DFT results

- (10$\bar{1}$0) Ge$_{5}$Si surface (P$\bar{6}$2m, hexagonal), H-capped slab of thickness 11.9 Å: r2SCAN ionization energy 4.5 eV
- (100) Zn$_{2}$SnSiAs$_{4}$ surface (I$\bar{4}$2m, tetragonal), film 8.5 angstroms in thickness: HISS ionization energy 5.6 eV
- Lu2Ge2O7 (C2/m), (110) surface, 16.1 Å film: HSE06 ionization energy 7.9 eV
- GeBiSbTe4, sheet: LAK ionization energy 5.0 eV